Computed values

When As₂Ge₂O (Cmc2₁) is calculated with r2SCAN+D3(BJ), the formation energy per atom is -0.40 eV atom⁻¹.

In experiments on SiC (P63mc), the C33 is 565 GPa (hexagonal (4H, 6H), single crystal, one value given for both 4H and 6H), the C44 is 163 GPa (4H, 300 K), the Poisson's ratio is 0.14 (4H), the Knoop hardness is 23.9 GPa (4-layer polytype, ceramic, 300 g load, mixed 4H/6H, powder with 0.98 wt% O, 3.12 g/cm3) and the longitudinal speed of sound is 13.5 km/s (4H). In experiments on SiC (phase not stated), the transverse speed of sound is 7.5 km/s (ceramic, 298 K, hot-pressed). When 4H-carborundum (P6₃mc) is calculated with r2SCAN, the C33 is 578.2 GPa, the C44 is 173.0 GPa, the νH is 0.155, the HV (empirical estimate) is 30.76 GPa, the longitudinal wave velocity of the polycrystalline aggregate is 12.44 km s⁻¹ and the isotropic aggregate VS is 7.947 km s⁻¹.

We ran MACE-MPA-0 (machine-learned potential) on B₂NP (Pmn2₁) and found that its formation energy per atom is -0.30 eV atom⁻¹.

When Ba₂BiO₅Sb (P2₁) is calculated with r2SCAN, the highest zone-center phonon frequency of the computed cell is 650.5 cm⁻¹ and the alloy formation enthalpy from the P21/c parent compounds Ba₂Bi₂O₅ and Ba₂Sb₂O₅ is -8.198 meV per atom.

When As₂OTiZr (C2/m) is calculated with MVS, the density of states within about 0.2 eV of the Fermi energy is 0.180 states/eV per atom.

When Au₂Rb₂SSe₃ (Amm2) is calculated with PBEsol, the average volume per atom is 28.2 Å3/atom.

We ran PBEsol on CaO₆Pb₂Sr (Pmc2₁) (remark: doubtful) and found that its ε∞ (isotropic average) is 6.308 and its isotropically averaged refractive index n(λ → ∞) is 2.512.

When Mg₂Y₃Zn (P3̄m1) is calculated with r2SCAN+SOC, the calculated bandgap is 0.00 eV.

When AuCsMgSe₂ (Cmme) is calculated with AM05, the average volume per atom is 30.0 Å3/atom.

When AsBiPSbTi₄ (P2/m) (+3% (001) biaxial strain) is calculated with vdW-DF3-opt1, the average volume per atom is 19.3 Å3/atom.

We ran PBEsol on AlAsGa₃Sb₃ (Pm) and found that its average volume per atom is 27.2 Å3/atom.

When SrPdZnGa2 (I-4m2) is calculated with vdW-DF-cx, the density of states within about 0.2 eV of the Fermi energy is 0.552 states/eV per atom.

We ran GFN1-xTB (tight binding) on Ag2CdI4 (I-42m) (+2.4% biaxial strain in the (100) plane) and found that its average volume per atom is 38.7 Å3/atom.

When Rb2AgCuTe2 (P-6m2) (on the lattice of K2AgCuTe2) is calculated with HSE06, the calculated bandgap is 1.52 eV.

Experimentally, SrSnO3 (Pnma) at ambient pressure has a static permittivity of 12 (ceramic). We ran r2SCAN on SrSnO₃ (strontium tin oxide) (Pm3̄m) (under an applied pressure of 10 GPa) and found that its static dielectric constant κ is 26.4.

When Ir₂VZn (P4/mmm) (-2% (001) biaxial strain) is calculated with AM05, the density of states within about 0.2 eV of the Fermi energy is 0.793 states/eV per atom, the mean Fermi speed is 4.945 10⁵ m/s, the energy difference ΔE with respect to the unstrained lattice is 9.132 meV per atom and the half-trace of the in-plane stress tensor (compression negative) is -5.203 GPa.

When Cl₄RbSTa (C2) is calculated with HSE06, the calculated minimum vertical band gap is 3.615 eV.

We ran PET-OMat-S+D3(BJ) (machine-learned potential) on Zn2SnGeN4 (I-4) (-1% uniaxial strain along [001]) and found that its average volume per atom is 12.5 Å3/atom.

When B₂FeInO₆ (R3̄) (+2% uniaxial deformation along [112̄0], cell otherwise fixed) is calculated with PBEsol (remark: not the ground state), the lowest zone-center optical phonon frequency (negative if imaginary) is 165.9 cm⁻¹.

When AlFeGa (Fdd2) is calculated with LDA, the highest zone-center phonon frequency of the computed cell is 427.8 cm⁻¹ and the alloy formation enthalpy from the Fddd parent compounds FeAl₂ and FeGa₂ is -14.16 meV per atom.

When Ag₃ScY (Cmcm) is calculated with r2SCAN-L, the average volume per atom is 21.0 Å3/atom.

When AlBGa₂N₄ (P4̄2m) is calculated with HSE06 (remark: without LO-TO splitting), the ω_max(Γ) is 775 cm⁻¹.

We ran r2SCAN on AsRhTe (P2₁3) (at the lattice parameters of RhAsSe) (remark: without LO-TO splitting) and found that its ω_max(Γ) is 299 cm⁻¹.

We ran PET-MAD-S 1.6 (machine-learned potential) on Ag₂AuIn (F4̄3m) and found that its average volume per atom is 18.5 Å3/atom.